Simulation summary

Formula & Case & Theory & Remark & Initial-state contribution to the O 1s binding energy shift from the average over O atoms in the defect-free film [eV] & Initial-state O 1s core-level shift (CLS) from the same atom's binding energy in the pristine structure [eV] \\
\hline
InGaZnO$_{4}$ in the amorphous phase & O atom (bonded to 1 In, 1 Ga and 2 Zn; to 1 In, 1 Ga and 1 Zn without the defect; 3.15 Å from the defect) at interstitial H (charge -1; as a hydroxyl; nearest metals Zn at 2.2 Å, Ga at 2.4 Å, Ga at 2.6 Å, In at 2.7 Å and Ga at 3.1 Å) & r2SCAN & not checked against measurements; a learned potential made the glass; the structure isn't a minimum in HSE06; metals trap two of the electrons, and in HSE06 such forms are almost never as stable as charge +1; includes a lasting rearrangement of the glass; without the cell's charged background, about 0.2 eV higher per unit of positive charge; with the core hole its sign may differ & 0.29 & 0.72 \\